Compound & Space group & Theory & Result \\
\hline
tetragonal Co1 Ir1 Sc2 & P4/mmm & DFT-r2SCAN & NN Sc–Co separation 2.76 Å; NN Sc–Ir separation 2.76 Å \\
Pb2Cu(OH)2Br3 & I41/acd & r2SCAN+rVV10 & NN O–H separation 0.97 Å; NN Pb–O separation 2.39 Å; NN Cu–Br separation 2.43 Å \\
rhombohedral B9 N1 Zn1 & R3̄m & DFT-r2SCAN & NN B–N separation 1.53 Å; d_NN(B–B) 1.69 Å; NN Zn–N separation 2.06 Å \\
tetragonal La1 Pd1 Ru1 Si2 & I4̄m2 & DFT-r2SCAN & NN Pd–Si separation 2.43 Å; NN Ru–Si separation 2.43 Å; NN La–Si separation 3.22 Å \\
triclinic Ce1 Cu1 F8 Rb2 & P1̄ & DFT-r2SCAN & NN Cu–F separation 1.84 Å; NN Ce–F separation 2.15 Å; NN Rb–F separation 2.77 Å \\
orthorhombic Cd1 Sb2 Yb2 & Cmc2₁ & r2SCAN+rVV10 & NN Cd–Sb separation 2.82 Å; NN Yb–Sb separation 3.11 Å \\
monoclinic C₁₄H₂₄O₂ & P2₁ & r2SCAN+rVV10 & NN H–O separation 0.97 Å; NN C–H separation 1.09 Å; NN C–O separation 1.22 Å; d_NN(C–C) 1.50 Å \\
monoclinic CoCl₂·4H₂O & P2₁/c & r2SCAN+U+rVV10 & NN O–H separation 0.97 Å; NN Co–O separation 2.07 Å; NN H–Cl separation 2.13 Å \\
orthorhombic Ac1 O2 P1 Pu1 & Cmcm & DFT-r2SCAN & NN Pu–O separation 2.10 Å; NN Ac–O separation 2.64 Å; NN Pu–P separation 2.84 Å \\
monoclinic Ac1 Ag2 F8 In1 & P2/m & DFT-r2SCAN & NN In–F separation 2.09 Å; NN Ag–F separation 2.43 Å; NN Ac–F separation 2.46 Å \\
Ca3CrTa3N8 & R-3m & DFT-r2SCAN & NN Ta–N separation 2.09 Å; NN Cr–N separation 2.12 Å; NN Ca–N separation 2.40 Å \\
Cs2ScPuBr6 & Fm-3m & r2SCAN+rVV10 & NN Sc–Br separation 2.70 Å; NN Pu–Br separation 2.92 Å; NN Cs–Br separation 3.97 Å \\
cubic Mg1 O6 Ru1 Sr2 & Fm3̄m & DFT-r2SCAN & NN Ru–O separation 1.90 Å; NN Mg–O separation 2.02 Å; NN Sr–O separation 2.78 Å \\
monoclinic Au3 Sn1 Sr3 & C2/m & DFT-r2SCAN & NN Au–Sn separation 2.74 Å; d_NN(Au–Au) 2.89 Å; NN Sr–Au separation 3.29 Å \\
SrMg9Pd2 & I41/amd & DFT-r2SCAN & NN Mg–Pd separation 2.81 Å; d_NN(Mg–Mg) 2.91 Å; NN Sr–Mg separation 3.70 Å \\
monoclinic Pu1 S6 Tl3 Y2 & C2/m & r2SCAN+rVV10 & NN Y–S separation 2.75 Å; NN Pu–S separation 2.79 Å; NN Tl–S separation 3.20 Å \\
Tl2Ca(CO3)2 & R-3m & r2SCAN+rVV10 & NN C–O separation 1.29 Å; NN Ca–O separation 2.30 Å; NN Tl–O separation 2.89 Å \\
orthorhombic Cu1 Se2 Sn1 Te1 Y1 & Cmcm & r2SCAN+rVV10 & NN Cu–Se separation 2.45 Å; NN Cu–Te separation 2.65 Å; NN Y–Se separation 2.86 Å; NN Sn–Se separation 3.04 Å \\
tetragonal Cr1 Pd6 Pt1 & P4/mmm & DFT-r2SCAN & d_NN(Pd–Pd) 2.71 Å; NN Cr–Pd separation 2.74 Å; NN Pd–Pt separation 2.74 Å \\
orthorhombic Fr2 Li1 Ta1 Te4 & Fddd & r2SCAN+rVV10 & NN Ta–Te separation 2.61 Å; NN Li–Te separation 2.75 Å; NN Fr–Te separation 3.92 Å \\
tetragonal Al1 La1 Pd2 Zn1 & P4/nmm & DFT-r2SCAN & NN Pd–Al separation 2.51 Å; NN Pd–Zn separation 2.58 Å; NN La–Pd separation 3.33 Å \\
orthorhombic Ga2 Rh1 & Cmcm & DFT-r2SCAN & NN Rh–Ga separation 2.46 Å \\
tetragonal Ag2 Mg1 & I4/mmm & DFT-r2SCAN & NN Mg–Ag separation 2.84 Å \\
tetragonal La2 O5 Pd1 Ra1 & P4/mbm & DFT-r2SCAN & NN Pd–O separation 2.02 Å; NN La–O separation 2.36 Å; NN Ra–O separation 2.99 Å \\
cubic Cu3 O12 Pd4 Y1 & Im3̄ & DFT-r2SCAN & NN Cu–O separation 1.93 Å; NN Pd–O separation 2.02 Å; NN Y–O separation 2.57 Å \\
Zr2Ti4Cu3N3 & C2/c & DFT-r2SCAN & NN Ti–N separation 2.04 Å; NN Zr–N separation 2.31 Å; d_NN(Cu–Cu) 2.62 Å \\
monoclinic Be1 Cl4 Cs1 Li1 & P2₁/m & r2SCAN+rVV10 & NN Be–Cl separation 1.99 Å; NN Li–Cl separation 2.35 Å; NN Cs–Cl separation 3.39 Å \\
CoNi & R-3m & DFT-r2SCAN & d_NN(Co–Co) 2.45 Å; d_NN(Ni–Ni) 2.45 Å \\
monoclinic N6 Nb1 Sc5 & C2/m & DFT-r2SCAN & NN Nb–N separation 2.19 Å; NN Sc–N separation 2.23 Å \\
tetragonal Cu1 Mg1 Sc1 Zr1 & P4mm & DFT-r2SCAN & NN Mg–Cu separation 2.76 Å; NN Sc–Cu separation 2.78 Å; d_NN(Zr–Zr) 3.12 Å \\
orthorhombic Ca3 Cu6 P5 & Pmmn & DFT-r2SCAN & NN Cu–P separation 2.34 Å; NN Ca–P separation 2.94 Å \\
monoclinic K2 Pb2 S1 Te2 & C2/m & r2SCAN+rVV10 & NN Pb–S separation 2.80 Å; NN Pb–Te separation 3.06 Å; NN K–S separation 3.14 Å \\